DFT results

orthorhombic InB3N2As2 [Imm2]; DFT (LDA); direction-averaged hole mass mh (harmonic mean): 0.573 mₑ
trigonal AlGa2N3 [P-3m1], cell parameters taken from AlSc2N3; DFT-PBE; direction-averaged hole mass mh (harmonic mean): 0.743 mₑ; modulus of rigidity (Hill average): 69.02 GPa; E_VRH: 174.5 GPa; C11: 321.2 GPa; C12: 48.25 GPa